DFT results

DFT-HSE06 gives Hf2CSe(11-20) surface [P63/mmc] (d_slab = 6.8 Å) a calculated band gap of 0.00 eV.
DFT-PBEsol predicts that AgCuHgSiS4 [I-4] has an elastic Debye temperature of 254.4 K.
DFT-r2SCAN predicts that a neutral C vacancy in Mn2Zr2CGe2 [I4/mmm] (35-atom cell) has a density of states within about 0.4 eV of the Fermi level of 0.481 states/eV per atom, a spin polarisation near the Fermi level of -22.60 %, a net spin moment of the cell of 33.23 μB and a largest spin moment on one atom of 3.307 μB.
DFT-r2SCAN gives a neutral Te vacancy (site 2 of 2) in Y8Si3PTe4 [R-3m] (32-atom cell) a density of states within about 0.4 eV of the Fermi level of 0.289 states/eV per atom.
optB88-vdW gives Y8IrSi15 [P-6m2] a density of states within about 0.4 eV of the Fermi level of 0.404 states/eV per atom.
DFT-PBEsol gives Au3In5Sb [Imm2] a volume of 23.7 Å³ per atom.
DFT-PBEsol predicts that a neutral tin-on-silicon antisite defect (site 2 of 4) in ordered Si0.5Ge0.25Sn0.25 [Pmm2] (cell size N_atoms = 32) has a mean outward shift of the defect site's first shell of neighbours of 0.174 Å and a largest shift of a host atom of 0.215 Å.
DFT-r2SCAN gives B2CS(110) surface [I-42d] (d_slab = 10.2 Å) a surface energy of 1.68 J/m².
PET-OMat-S (machine-learned potential) predicts that SrPb2Te2Se [C2] has an energy of formation of -0.91 eV per atom.
DFT-PBEsol predicts that Mn3CrFe3Co4Si5 [R3m] (remark: doubtful) has a net moment of 0.69 μB per atom.
MACE-MPA-0 (machine-learned potential) predicts that KInGe2O6 [C2/c] has a volume of 14.0 Å³ per atom.
SCAN predicts that oxygen replacing fluorine in BaPbF6 [R-3m] (O doping level: 8.33%) has a net spin moment of the cell of 1 μB and a largest spin moment on one atom of 0.790 μB.